Simulation summary

Compound & Space group & Case & Method & Formation energy E$_f$ [eV] \\
\hline
Ba$_3$ZnNb$_2$O$_9$ & P$\bar{3}$m1 & neutral $\mathrm{Va_{Nb}}$, μ_Nb at the Nb-rich limit & r2SCAN meta-GGA & 13.7 \\